Simulation summary

* Ba2Ca2As2O in I4/mmm, Ge substituting for As, 1 in 10: DFT-PBEsol (remark: doubtful: the moment doesn't fit the electron count, so bands are partly filled on this k-mesh) computed E_gap (HOMO-LUMO) 0.000 eV
* SnSi6 in C2/m, #12, neutral silicon vacancy (V_{Si}) (site 2 of 6), 42 atoms per supercell: DFT-HSE06 computed E_gap (HOMO-LUMO) 0.000 eV